DFT results

B3LYP gives Si4As3NO2 in P1 a computed VBM–CBM gap of 2.6 eV.
MS-PBEl predicts that PtLi6 in C2/m has a computed VBM–CBM gap of 0.0 eV.